## hydroxylated monoclinic HfO₂(001) surface (7.6 bridging OH/nm²), C atom (bonded to H, O and 2 C) of intact adsorbed iPrOH, adsorbed at a surface density of 0.95 × 10¹⁴ per cm²
r²SCAN+rVV10 results
r(C-H): 1.09 Å
r(C-O): 1.46 Å
bond length d(C-C): 1.51 Å
height z (z = 0 at the top heavy atom of the adsorbate-free surface): 2.2 Å

## the aqueous cleavage of the Si-O bond of Si(NH2)2(OH)-OSiH3 (a cluster model of silicon oxynitride) by HF2⁻ with NH4⁺, 3 further explicit waters, etchant at 1 mol/L, its parts already together, associative path
LC-ωPBE-D3(BJ)/SMD//B3LYP-D4 results
remark: this method missed its lab check; the change with temperature is unreliable; probably overstates the barrier, as another protonated group would leave first
log₁₀(k_TST/s⁻¹) per bond (80 °C, [preassociated etchant] = 1 M): -1.0